First-principles data

monoclinic Ba2Al2Se5 (C2/c) by r²SCAN+rVV10 → calculated electronic band gap 3.14 eV
triclinic Ni2CoMoO6 (P-1) by r²SCAN+U → calculated electronic band gap 1.18 eV